With WC, we obtain for ZrS2 in P42/nmc (remark: doubtful: it includes the strain energy of another functional's geometry) a ΔEf of -1.42 eV atom⁻¹. When ZrS2 (α, P-3m1) is measured, the formation enthalpy is -577.39 kJ/mol (298 K). With MACE-MPA-0 (machine-learned potential), we obtain for TiC in P63mc a ΔEf of -0.49 eV atom⁻¹. Measurements on TiC (B1, Fm-3m) find a formation enthalpy of -179.6 kJ/mol (298 K). Calculations on In2AlN2As in Imm2 with DFT (PBEsol) yield a ΔEf of -0.28 eV atom⁻¹. With DFT-LDA, we obtain for LiBiO3 in R-3c a ΔEf of -1.45 eV atom⁻¹. With DFT (PBE), we obtain for CaLaPd4Ge4 in C2/m (remark: doubtful: it includes the strain energy of another functional's geometry) a ΔEf of -0.74 eV atom⁻¹. Calculations on Ba2AsTaO6 in P4/mmm with DFT (PBEsol) yield a ΔEf of -2.53 eV atom⁻¹. Calculations on TlCuSnN2 in P-4m2 with PET-OMat-S (machine-learned potential) yield a ΔEf of 0.65 eV atom⁻¹. Calculations on SrInAlO4 in R3m with DFT (PBEsol) yield a ΔEf of -2.35 eV atom⁻¹. With DFT (PBE), we obtain for Ti2PdZn in P4/mmm a ΔEf of -0.33 eV atom⁻¹. Calculations on TiYAl2O6 in P4/mmm with BLYP (remark: doubtful: it includes the strain energy of another functional's geometry) yield a ΔEf of -2.84 eV atom⁻¹. With r2SCAN meta-GGA, we obtain for MoAs in P63/mmc a ΔEf of -0.26 eV atom⁻¹. Calculations on Ba2RuNbO6 in Fm-3m with MACE-MPA-0 (machine-learned potential) yield a ΔEf of -2.50 eV atom⁻¹.